DFT results

## triclinic GdBO3 (P-1)
DFT-r2SCAN results
calculated minimum vertical gap between the valence and conduction bands: 4.68 eV

## monoclinic Nb4O5I10 (C2)
HSE06+D3 results
calculated minimum vertical gap between the valence and conduction bands: 1.48 eV
bandgap calculated with spin–orbit coupling (SOC): 1.37 eV
density: 5.22 g/cm^3
formation energy ΔEcp relative to the most competing phases: 31 meV per atom

## orthorhombic PbCs2As2 (Ibam)
r²SCAN+rVV10 results
net magnetization: 0.00 μB/atom

## trigonal LiRbSb2O6 (P-31m)
DFT-r2SCAN results
volume per atom: 16.0 Å^3/atom

## monoclinic FeNi3Na4O8 (C2/m)
DFT-r2SCAN results
net magnetization: 0.00 μB/atom

## trigonal LaNaCl4 (P3), ISPIN = 1
r²SCAN+rVV10 results
density: 3.53 g/cm^3
cohesive energy per atom: 4.39 eV per atom

## cubic Zn3Fe (Pm-3m)
DFT-r2SCAN results
volume per atom: 13.0 Å^3/atom

## tetragonal PtNi9Zr2 (P-4m2)
DFT-r2SCAN results
formation energy per atom: -0.40 eV per atom

## cubic CrNaSe2 (Fd-3m)
DFT-r2SCAN results
calculated electronic band gap: 1.04 eV

## NpGa2 (I41/amd)
DFT-r2SCAN results
density: 9.55 g/cm^3
formation energy ΔEcp relative to the most competing phases: 8 meV per atom
cohesive energy per atom: 3.89 eV per atom
DOS at the Fermi level: 0.57 per eV per atom

## Li3Au (Fm-3m)
DFT-PBE results
calculated electronic band gap: 0.00 eV

## Li2Si2O5 (C2/c)
DFT-r2SCAN results
net magnetization: 0.00 μB/atom